Computed values

r²SCAN gives ScN [Fm-3m] (tensile axis ∥ [110], all other σ_ij = 0) (remark: past the first instability in r2SCAN) a distance between the Sc-N neighbours that the load stretches most (at 7.5% tensile strain) of 2.329 Å, a distance between the Sc-N neighbours that the load stretches most (at 10% tensile strain) of 2.359 Å, a distance between the Sc-N neighbours that the load stretches most (at 12.5% tensile strain) of 2.389 Å, a distance between the Sc-N neighbours that the load stretches most (at 15% tensile strain) of 2.421 Å, a distance between the Sc-N neighbours that the load stretches most (at 17.5% tensile strain) of 2.453 Å and a distance between the Sc-N neighbours that the load stretches most (at 20% tensile strain) of 2.486 Å.